Fe6Pt5Ni (space group Immm), +1% biaxial strain in the (100) plane
functional: DFT-r2SCAN
calculated band-gap energy: 0.00 eV

PbScAuSe3 (space group P21/m)
functional: DFT-HSE06
calculated band-gap energy: 0.88 eV

Sc5Sb4Te (space group I4/m, #87)
functional: WC
calculated band-gap energy: 0.00 eV

La2BiTe (space group Fddd)
functional: DFT-PBEsol
calculated band-gap energy: 0.00 eV

Al3Cu4 (space group I4/mmm, #139), -0.5% strain applied along the [001] axis
functional: DFT-PBEsol
calculated band-gap energy: 0.00 eV
lab value: unstrained Al3Cu4 (monoclinic): band gap = 0 eV (metallic, no gap)

Lu3Si5N9O (space group Pbcm, #57)
functional: DFT-PBEsol
calculated band-gap energy: 2.67 eV

BaCu2O2 (space group I41/amd, #141)
functional: DFT-HSE06
calculated band-gap energy: 2.68 eV

KTlBr2 (space group R-3m, #166), constrained to the KTlI2 lattice
functional: DFT-HSE06
calculated band-gap energy: 4.27 eV

La2Pt3In3 (space group Amm2)
functional: DFT (LDA)
calculated band-gap energy: 0.00 eV

ZrTaSe2Te2 (space group P-3m1), at 2 GPa
functional: HSE06+D3(BJ)
calculated band-gap energy: 0.00 eV

W10O29 (space group P2/m, #10)
functional: DFT-HSE06
remark: doubtful: the cell isn't fully relaxed
calculated band-gap energy: 0.00 eV

Cs2PbZn2S4 (space group C2/m, #12), biaxially strained by +1.6% in the (001) plane
functional: revPBE0
calculated band-gap energy: 3.03 eV